{"compound": "SrB2S4", "space_group": "R-3", "method": "r2SCAN", "specific heat at constant volume at 298 K [J/g·K]": 0.564}
{"compound": "AgCuF3", "space_group": "P-1", "method": "r2SCAN", "specific heat at constant volume at 298 K [J/g·K]": 0.489}
{"compound": "GdOCl", "space_group": "P4/nmm", "method": "r2SCAN", "specific heat at constant volume at 298 K [J/g·K]": 0.312}
{"compound": "Sr4BiO7", "space_group": "P21", "method": "r2SCAN", "specific heat at constant volume at 298 K [J/g·K]": 0.384}